Crystal; Space group; System; Theory; Remark; Result
oxygen vacancy (V_O) in a-InGaZnO₄; -; 168-atom sample no. 6; DD-PBE0 + transition-state theory with r²SCAN prefactors; "a learned potential made the glass; not checked against measurements"; "defect diffusivity at 100 °C in charge state +2, as log10(D in cm²/s) -20.1; defect diffusivity at 200 °C in charge state +2, as log10(D in cm²/s) -16.0; defect diffusivity at 300 °C in charge state +2, as log10(D in cm²/s) -13.5; defect diffusivity at 400 °C in charge state +2, as log10(D in cm²/s) -11.8"
gaseous IrCl(CO)⁻; -; doublet, anion of: carbonylchloroiridium; ωB97X-D3(BJ); -; "iridium–chlorine distance 2.342 Å; iridium–carbon distance 1.791 Å; C–Ir–Cl valence angle 180 deg"
diamond cubic Si; -; Yᵢ, charge 0, spin 3/2, about Td symmetry, nucleus: Si with 4 Si at 2.35 Å, 5.97 Å from the atom with the most spin, mean of 12 alike; r²SCAN on HSE06 geometries; "the ground state is unsure; probably depends on the cell's size"; Voronoi spin population of the atom 0.010 electrons
calcium fluoride (CaF₂); Fm-3m; Na_Ca; DD-RSH-CAM; "a lower state may be missing; this method missed its lab check on levels"; photoluminescence linewidth at 300 K for recombination of a conduction-band electron with the defect in charge state 0 1.26 eV
Ru; P6₃/mmc; In impurity on the (0001) surface, unreconstructed, with the B step (close-packed, with a triangular microfacet), on the vicinal (01-19) surface with terraces 10.5 Å wide on average, between A and B steps in turn, one In per 8.1 Å of step, with In as an adatom on the terrace, in an hcp hollow; GGA-PBEsol; -; "vertical distance above the unrelaxed terrace plane 2.19 Å; shortest In-Ru interatomic distance 2.75 Å"
atomic O adsorbed on bare zinc-blende ZnS(110); -; coverage 0.82 per nm²; rev-vdW-DF2//r²SCAN+rVV10; "the same calculation in r2SCAN+rVV10 missed its lab check; a bond of the surface opens"; "adsorption energy (negative if bound) -3.32 eV; E(adsorbate/surface) − E(surface) − ½E(O₂) -0.24 eV"
the reaction SiF2* → SiF* + F* on Mo(321); -; -; RPBE//rev-vdW-DF2; not checked against measurements; ΔE_rxn (species adsorbed separately) -0.95 eV
single Ti_ad on TiN(111) + 1 ML O (adlayer at the next N lattice positions); -; -; transition-state theory on rev-vdW-DF2 with r²SCAN+rVV10's prefactor; "the same calculation in r2SCAN+rVV10 missed its lab check on barriers; an idealized termination"; "k_hop per path along the easiest direction (T = 25 °C) 6.8e-11 s⁻¹; k_hop per path along the easiest direction (T = 100 °C) 3.1e-06 s⁻¹; k_hop per path along the easiest direction (T = 250 °C) 0.63 s⁻¹; k_hop per path along the easiest direction (T = 400 °C) 560 s⁻¹"